DFT results

A F_O center in α-quartz silica (net spin 1 μB at charge 0 and 0 μB at charge -1, in a metastable form at charge 0) was studied in HISS (remark: one charge is never the lowest (negative U); it has rearranged away from the named sites; one vibration describes it poorly; such values missed their lab check), where its Huang–Rhys factor for lattice relaxation after the charge-state change -1 → 0, evaluated in charge state 0 equals 120, its ħΩ (charge 0, 0/-1 configuration coordinate) equals 24 meV, its Huang–Rhys factor for lattice relaxation after the charge-state change 0 → -1, evaluated in charge state -1 equals 86, its ħΩ (charge -1, 0/-1 configuration coordinate) equals 35 meV and its 0 K emission peak width (FWHM) for capture of a VBM hole by the -1 charge state equals 0.67 eV.
Within HISS, a N_i center in monoclinic hafnium oxide [P2_1/c] (net spin 0 μB at charge +1 and 1 μB at charge 0, in a metastable form at charge +1) (remark: a lower electronic state was found; one vibration describes it poorly; from an extrapolated curve; such values missed their lab check) is found to have a Huang–Rhys factor for lattice relaxation after the charge-state change +1 → 0, evaluated in charge state 0 of 160.
Ta on Si's site in beta-Si3N4 [P63/m] (net spin 1 μB at charge -2 and 0 μB at charge -3) was studied in r²SCAN (remark: one vibration describes it poorly; such values missed their lab check), where its Huang–Rhys factor for lattice relaxation after the charge-state change -3 → -2, evaluated in charge state -2 equals 30, its ħΩ (charge -2, -2/-3 configuration coordinate) equals 47 meV, its Huang–Rhys factor for lattice relaxation after the charge-state change -2 → -3, evaluated in charge state -3 equals 30, its ħΩ (charge -3, -2/-3 configuration coordinate) equals 40 meV and its 0 K emission peak width (FWHM) for capture of a VBM hole by the -3 charge state equals 0.43 eV.